Calculated properties

| crystal | symmetry | functional | density of states within about 0.2 eV of the Fermi level [states/eV per atom] | Drude plasma energy (mean over directions) [eV] | Drude plasma energy (in the basal plane) [eV] | Drude plasma energy (along c) [eV] | resistivity times mean free path, ρλ (mean over directions) [10⁻¹⁶ Ω m²] | resistivity times mean free path, ρλ (in the basal plane) [10⁻¹⁶ Ω m²] |
|---|---|---|---|---|---|---|---|---|
| AlCu | No. 156 | PBEsol | 0.310 | 6.910 | 6.829 | 7.069 | 10.05 | 10.28 |